First-principles data

- SiH4 (C2/c, No. 15): r²SCAN+D3(BJ) (remark: doubtful: two programs disagree under rev-vdW-DF2) V/N 12 Å^3/atom